Calculated properties

Compound & Symmetry & Functional & V/N [Å3/atom] \\
\hline
Mn$_{4}$RuCu & P4/nmm, No. 129 & r2SCAN & 14 \\